crystal & case & functional & remark & energy of reactive adsorption from the gas phase, negative for exothermic adsorption [eV] \\
\hline
hexafluoroacetylacetone (enol) adsorbed on Si(100)-(2×1), with one NH2 and one H on each dimer, and every NH2 on the same side of the row & coverage 0.85 per nm², reacted: 1 of its O on 1 Si, 1 of its C on 1 Si, inserted into a surface bond, and in the surface 1 Si-Si bond opened & ωB97M-V//r2SCAN+rVV10 & not checked against measurements; other products may be lower & -2.00 \\
XeF2 adsorbed on Ge(100)-(2×1), with one OH and one H on each dimer, and every OH on the same side of the row & coverage 0.78 per nm², reacted: split into Xe (unbound) and 2 × F (on Ge), 2 Xe-F bonds opened & r2SCAN+rVV10 & not checked against measurements; other products may be lower & -5.56 \\
octafluorocyclobutane adsorbed on bare TiN(111), ending in Ti & coverage 1.08 per nm², reacted: split into 6 × F (on Ti) and C4F2 (on Ti), 6 C-F and 1 C-C bonds opened & rev-vdW-DF2 & the same calculation in r2SCAN+rVV10 missed its lab check; other products may be lower & -22.03 \\
NH$_2$/α-cristobalite SiO$_2$(101) with 4.9 OCH$_3$ nm⁻² & coverage 0.61 per nm², reacted: split into CH4N (with CH3 from the surface, unbound) and H (on O), 1 N-H bond opened & HSE06-D3//r2SCAN+rVV10 & not checked against measurements; other products may be lower & -1.07 \\
WF$_6$ on GaAs(110) with full OH coverage of the top Ga atoms and full H coverage of the top As atoms (one per atom) & coverage 0.74 per nm², reacted: WOF6 (with O from the surface, on Ga) & rev-vdW-DF2//r2SCAN+rVV10 & not checked against measurements; the surface is metastable, as it has a lower form; other products may be lower & -1.22 \\
AlMe2(OiPr) adsorbed on bare GaN(10-10) & coverage 1.01 per nm², reacted: split into AlC4H10O (on Ga and N) and CH3 (on Ga), 1 Al-C bond opened & r2SCAN+rVV10 & not checked against measurements; counts from the monomer, though the vapour can be largely dimers; other products may be lower & -4.11 \\
trisilylamine adsorbed on bare monoclinic HfO2(001) & coverage 0.95 per nm², reacted: split into Si3NH8 (on Hf and O) and H (on Hf), 1 Si-H bond opened & rev-vdW-DF2//r2SCAN+rVV10 & not checked against measurements; the surface is metastable, as it has a lower form; other products may be lower & -2.20 \\